Computed values

We ran transition-state theory on PBEsol with r²SCAN+rVV10's prefactor on an isolated Ti adatom at a close-packed step edge of Mo(110) (remark: the same calculation in r2SCAN+rVV10 missed its lab check on barriers) and found that its rate per path of descending the step by a hop (25 °C) is 5.1e-10 s⁻¹, its rate per path of descending the step by a hop (100 °C) is 1.3e-05 s⁻¹, its rate per path of descending the step by a hop (250 °C) is 1.4 s⁻¹ and its rate per path of descending the step by a hop (400 °C) is 880 s⁻¹. When a surface Co atom (bonded to 7 Si, and to 2 C of the adsorbate; 0.6 Å below the adsorbate-free surface's top heavy atom) beside intact adsorbed C2H2 on bare CoSi2(111), ending in a Si-Co-Si trilayer (coverage 0.91 per nm²) is calculated with r²SCAN ΔSCF on r²SCAN+rVV10 geometries (remark: its lab check passed, but had no case like this), the core-level Co 2p3/2 binding-energy shift (relative to the substrate's own line) is -0.04 eV, the initial-state part of the Co 2p3/2 shift (relative to the substrate's own line) is 0.07 eV and the final-state (screening) part of the Co 2p3/2 shift (relative to the substrate's own line) is -0.11 eV. We ran r²SCAN with semicore states on an O atom (bonded to 1 In, 1 Ga and 1 Zn at 1.81 to 2.21 Å) in InGaZnO4 with an amorphous structure (defect-free quenched configuration #4) (remark: such values missed their lab check; a learned potential made the glass) and found that its quadrupole coupling C_Q of ¹⁷O is 4.49 MHz. We ran RPBE//rev-vdW-DF2 on ZnCl* → Zn* + Cl* on Ir(111) and found that its activation barrier from the adsorbed reactant is 0.88 eV. When a single Ga atom adsorbed on a free-standing 1H-MoS2 monolayer containing one substitutional Nb at one Mo site (adsorption site, 81-atom periodic sheet) is calculated with HSE06+rVV10 on r²SCAN+rVV10 geometries, the highest filled level relative to the vacuum (on the atom's side) is -6.12 eV and the lowest empty level relative to the vacuum (on the atom's side) is -3.96 eV. We ran r²SCAN+rVV10//rev-vdW-DF2 on CH3C(ads) → CH2C(ads) + H(ads) on Al3Sc(111) with mixed Al/Sc termination (remark: not checked against measurements) and found that its reaction energy (each species adsorbed separately) is -0.12 eV. When an ordered monolayer of the carboxylic acid C11H5F17O2 (R-COOH → RCOO* + ½ H2, R = 1H,1H,2H,2H-perfluorodecyl) on adsorbate-free Cu(100) surface (coverage 2.63 molecules nm⁻², 1 per surface cell) is calculated with rev-vdW-DF2 (remark: this kind of calculation missed its lab check), the monolayer thickness (from the uncoated surface's top atom to the molecules', not counting H) is 11.5 Å. We ran r²SCAN+rVV10//rev-vdW-DF2 on Ni(PF3)2 adsorbed on Ni-terminated δ-Ni2Si(100) (axes b < a < c) (remark: the same calculation in rev-vdW-DF2 missed its lab check; some starts fell apart, so it may be short-lived) and found that its formation energy (against Ni(s), HF(g), PH3(g) and H2(g)) is -5.66 eV. We ran harmonic transition-state theory on optB88-vdW//rev-vdW-DF2 on the reaction CH3CHCH* → CH3CCH* + H* on W(110) (remark: the same calculation in rev-vdW-DF2 missed its lab check on barriers; the saddle is mainly another motion than the bond's breaking) and found that its log10 of the forward rate constant in s⁻¹ (200 °C) is 12.0, its log10 of the forward rate constant in s⁻¹ (300 °C) is 12.1, its log10 of the forward rate constant in s⁻¹ (400 °C) is 12.2 and its log10 of the backward rate constant in s⁻¹ (300 °C, per site at unit coverages) is 0.0. We ran transition-state theory on rev-vdW-DF2//r²SCAN+rVV10 on bis(cyclopentadienyl)ruthenium adsorbed on a full inhibitor layer of trimethoxy(propyl)silane (bound by Si(nPr)(OMe)3 → SiC5H13O2* + CH3O*; 1.7 per nm²) on clean TiN(100) (1.78 nm² slab cell, gas phase at 10 Pa) (remark: not checked against measurements; with estimated vibrations) and found that its log10 of the equilibrium fractional coverage by the intact molecule, ignoring reactions (250 °C) is -9.7. We ran DFT (PBEsol) on interstitial gallium (Ga_i) in 4H-SiC (at the global minimum of its migration energy profile) (remark: a rival form or path lies close; not checked against measurements) and found that its lowest principal value of the elastic dipole (positive if it expands the crystal) (charge +1, Fermi level at the valence band top) is 18.9 eV, its middle principal value of the elastic dipole (positive if it expands the crystal) (charge +1, Fermi level at the valence band top) is 19.1 eV and its highest principal value of the elastic dipole (positive if it expands the crystal) (charge +1, Fermi level at the valence band top) is 24.2 eV. We ran PBEsol ΔSCF on r²SCAN+rVV10 geometries on a surface Ni atom (bonded to 6 Al and 4 Ni, and to B of the adsorbate; 0.1 Å below the adsorbate-free surface's top heavy atom) beside intact adsorbed BCl3 on clean NiAl(110) (surface concentration Γ = 1.08 nm⁻²) (remark: its lab check passed, but had no case like this) and found that its core-level Ni 2p3/2 binding energy (from the Fermi level, calibrated to one measured line) is 853.18 eV and its core-level Ni 2p3/2 binding-energy shift (relative to the substrate's own line) is 0.30 eV. When a Cl atom (bonded to Zn of the surface) of reacted AlMe2Cl (split into C2H6Al (on O) and Cl (on Zn)) on hydroxylated wz-ZnO(0001) (5.6 μ-OH nm⁻²) (surface concentration Γ = 0.92 nm⁻²) is calculated with r²SCAN+rVV10 (remark: the slab has an unscreened polarization field; other products may be lower), the bond length Cl-Zn (to the surface) is 2.37 Å and the height above the adsorbate-free surface's top heavy atom is 0.6 Å. We ran PBE0-D3(BJ)//ωB97X-D3(BJ) on the gas-phase dissociation TaF5(AsH3) → TaF5 + AsH3 (remark: not checked against measurements) and found that its bond dissociation energy at 0 K is 0.44 eV. When a Ruddlesden-Popper Sr3Ti2O7 supercell (2 f.u.) containing 1 La and 1 Na on the Sr sublattice (lowest arrangement found, stress-free, space group P1, the ideal Ruddlesden-Popper cell's axes a ≤ b) is calculated with DFT-LDA (remark: not checked against measurements; the cell is polar, so this may be a frozen ferroelectric's response; includes local shifts around the defects), the ionic polarization from formal charges is 6.9 μC/cm². When the reaction B-O + NH3 → B-NH2 + H-O of one molecule with one B-O bond in borosilicate glass (Si30B8O72 model, Si:B = 15:4) (local environment of one typical 1.36 Å bond: 3 O around the attacked B, 1 B and 1 Si around the departing O, with a 145° bond angle at the latter) is calculated with r²SCAN+rVV10 (remark: not checked against measurements; the glass is a bond-switching model; other bonds change too), the energy of the molecule beside the bond before it reacts (relative to the free gas and the empty glass) is -1.03 eV. When the reaction 3/2 Mo3Si(s) + MoF6(g) → 11/2 Mo(s) + 3/2 SiF4(g) is calculated with rev-vdW-DF2 (remark: this method missed its lab check, putting depositions too far uphill), the electronic reaction energy is -4.13 eV, the reaction free energy with each gas at 1 bar (200 °C) is -4.45 eV, the reaction free energy with each gas at 1 bar (300 °C) is -4.52 eV and the reaction free energy with each gas at 1 bar (400 °C) is -4.59 eV. We ran RPBE on r²SCAN geometries on amorphous NbN with one Nb atom replaced by Ru (mean value over the sites sampled) (remark: not checked against measurements; a learned potential made the glass; the electronic state varies in some hops; sites were chosen for an easy hop of the host's atom) and found that its barrier to hop into a neighbouring Nb vacancy is 1.19 eV and its activation energy of the vacancy hop relative to Nb's own (barrier difference less binding) is -0.18 eV. When gaseous BaCl (name: barium monochloride) is calculated with r²SCAN-D4//ωB97X-D3(BJ) (remark: not checked against measurements), the vertical ionization energy is 4.91 eV, the adiabatic ionization energy is 4.90 eV, the vertical electron affinity is 0.76 eV, the adiabatic electron affinity is 0.82 eV and the anion vertical detachment energy is 0.81 eV. We ran LAK on r²SCAN geometries on a Zn atom (bonded to 4 O at 1.90 to 2.05 Å) in a-InGaZnO (In:Ga:Zn = 4:2:3) (defect-free quenched configuration #1) (remark: such values missed their lab check; a learned potential made the glass) and found that its quadrupole coupling C_Q of ⁶⁷Zn is 23.3 MHz. When the gas-phase dissociative ionization e⁻ + Mo(NtBu)Cl2 → MoCl2 + NtBu⁺ (rearranged) + 2 e⁻ is calculated with PBE0-D3(BJ)//ωB97X-D3(BJ) (remark: not checked against measurements), the thermochemical threshold energy at 0 K is 10.71 eV. When the gas-phase reaction MoO2F2 → MoO2F + F is calculated with PBE0-D3(BJ), the reaction enthalpy at 298 K is 538.9 kJ/mol and the reaction entropy at 298 K and 1 bar is 152 J/(mol K). When the aqueous conversion of [TeO2(OH)4]²⁻ (octahedral, singlet) to [TeO3(OH)2]²⁻ (trigonal bipyramidal, singlet) (stoichiometry completed with H₂O(l)) is calculated with PBE0-D3(BJ)/SMD//B3LYP-D4 with no outer waters (remark: not checked against measurements), the standard Gibbs energy change at 25 °C is 1.1 kJ/mol. We ran HSE06 ΔSCF on r²SCAN+rVV10 geometries on a Cl atom (in CH3AlCl; bonded to Al) of reacted AlMe2Cl (split into CH3AlCl2 (with Cl from the slab, with no bond to the surface) and CH3 (on Si)) on Si(100)-(2×1), with one Cl on each dimer atom (coverage 0.85 per nm²) (remark: its lab check passed, but had no case like this; other products may be lower) and found that its core-level Cl 2p3/2 binding energy (from the vacuum level of the adsorbate-free surface, calibrated to one measured line) is 204.72 eV. We ran CCSD(T)//ωB97X-D3(BJ) on dissociative ionization of gas-phase AuF3 by electron impact to give AuF2⁺ + F + 2e⁻ (remark: not checked against measurements) and found that its thermochemical threshold energy at 0 K is 13.97 eV. We ran transition-state theory on r²SCAN on r²SCAN+rVV10 geometries on one H2O molecule in bond-switching model of amorphous SiO2 at normal density (remark: not checked against measurements; the glass is a bond-switching model; may hold only below about 10^4 Pa; uncertain by an order of magnitude or more; a real film may be far more permeable; in some cells a lower path may be missing) and found that its log10 of the permeability in mol/(m s Pa) (dilute gas, 25 °C, median over 5 cells) is -21.4. We ran r²SCAN+rVV10 on the reaction N-H* + N-SiH2Cl* → (N)2SiH2* + HCl (later ligand exchange; following N-H* + SiH2Cl2 → N-SiH2Cl* + HCl; the grafted Si is bonded to one NH of the surface) on β-Si3N4(0001) surface with 6.0 NH2/nm² and 6.0 NH/nm² (surface supercell of 1.50 nm²) (remark: this method missed its lab check on barriers; may be largely strain; other bonds change too) and found that its reverse barrier (from the adsorbed products) is 0.87 eV and its overall barrier (largest rise from any state to a later one, desorption included) is 1.93 eV. When the reaction Ti(NMe2)4 → Ti(NMe2)3* + NMe2* (Ti(NMe2)4 = tetrakis(dimethylamido)titanium) at a full inhibitor layer of bis(dimethylamino)dimethylsilane (bound by SiMe2(NMe2)2 → SiC6H17N2* + ½ H2; 1.9 per nm²), less one molecule per cell, on Ru(0001) (clean surface) (1.57 nm² slab cell, gas phase at 10 Pa) is calculated with transition-state theory on optB88-vdW//r²SCAN+rVV10 (remark: not checked against measurements; from a constrained structure, not a true saddle; the inhibitors move aside, over an unknown barrier; the product can fall back, so it assumes a further step that takes 1 s; the top may be a constrained point on the way into the layer; with estimated vibrations), the log10 of the net rate per site in s⁻¹, ignoring competing reactions (150 °C) is -4.0, the log10 of the net rate per site in s⁻¹, ignoring competing reactions (250 °C) is -5.4 and the log10 of the net rate per site in s⁻¹, ignoring competing reactions (350 °C) is -7.8. We ran a mean-field microkinetic model on rev-vdW-DF2 (worse than guessing on published processes) on thermal ALD of RhSi on Si-terminated MnP-type RhSi(011) (axes b < a < c) from [RhCl(CO)2]2, then SiH2I2 (doses: 10 Pa for 2 s then 100 Pa for 10 s, with 5 s purges) (remark: this model missed its lab check; growth from the precursor alone may be false; the model has no sink for the precursor's carbon, so any that stays limits growth; saturation is unsure, as dense layers rebuild the surface; rests on which adsorbates are assumed to crowd each other; by-products leave only because the model's crowding weakens their binding; a dose's limit may be the assumed depth at some temperatures) and found that its lowest temperature of the ALD window (scanned from 50 to 400 °C) is 300 °C. We ran BEEF-vdW on rescaled rev-vdW-DF2 geometries on the CoSi(100) slab with one Mg atom substituted at the Si site 0.6 Å below its Co/Si-terminated surface (remark: the same calculation in rev-vdW-DF2 missed its lab check on pure metals) and found that its segregation energy (from the like site 4.4 Å deep, negative if this site is favored) is -0.44 eV. When gaseous ZrEt (name: ethylzirconium) is calculated with ωB97M-V//ωB97X-D3(BJ) (remark: not checked against measurements; a ground state's spin is unsure), the vertical ionization energy is 6.11 eV, the adiabatic ionization energy (the cation is rearranged) is 5.78 eV, the vertical electron affinity is 0.52 eV and the adiabatic electron affinity is 0.61 eV. When an antiparallel bilayer of GaSe with its upper layer shifted 5/12 of the cell's long diagonal from AbbA AccA stacking (sites lettered from the bottom, anions in capitals, AbbA BaaB is at 1/3) is calculated with r²SCAN+rVV10 (remark: not checked against measurements), the energy relative to AbbA BaaB stacking is 7.71 meV per unit cell and the interlayer spacing between the facing atomic planes is 3.380 Å.